Computed values

Experimentally, Ca1 O3 Zr1 (Pnma) has a Young's modulus of 180 GPa (ceramic). DFT-PBEsol gives Ca1 O3 Zr1 in Cmcm a hole mass (harmonic mean over directions) of 0.951 m_e, a shear modulus (Hill average) of 68.25 GPa, a Young's modulus (Hill average) of 176.9 GPa, a Poisson's ratio (Hill average) of 0.296 and a longitudinal speed of sound in a polycrystal of 7.017 km/s. BEEF-vdW gives a Tl substitutional on Pb ($\mathrm{Tl_{Pb}}$) in Fe1 Nb1 O6 Pb2 in I4/mmm (1 out of 6) (remark: not the ground state; doubtful) a net spin moment of the cell of 13.04 μB. PET-OMAD-S (machine-learned potential) gives Al1 W1(100) surface in P4/nmm (13.0 Å slab) a surface energy of 2.86 J/m². BEEF-vdW predicts that Sr3Ga2GeSi in C2 has a density of states within about 0.4 eV of the Fermi level of 0.310 states/eV per atom. DFT-PBEsol gives a neutral vacancy on the O sublattice ($\mathrm{V_{O}}$) (site 6 of 8) in Ge2 Hf1 O8 Zr1 in Pm (24-atom supercell, referenced to the pure elements) a defect formation energy of 4.48 eV. r²SCAN+SOC predicts that a Pt substitutional on Ag ($\mathrm{Pt_{Ag}}$) (next to 3 Ga and 6 Sc) in Ag1 Ga1 Sc1 in P31m (1 out of 9) (remark: doubtful: it includes the strain energy of another functional's geometry) has a substitution energy of -2.51 eV. MACE-MPA-0 (machine-learned potential) predicts that Br2 Cl1 Hf1 K1 in Cmcm has a volume of 30.6 Å³ per atom. PET-MAD-S 1.6 (machine-learned potential) gives a neutral Ca-on-Pt antisite (site 1 of 3) in Ca2Pt4Al3Si in P-4m2 (30-atom cell, from the pure elements) a defect formation energy of 3.18 eV.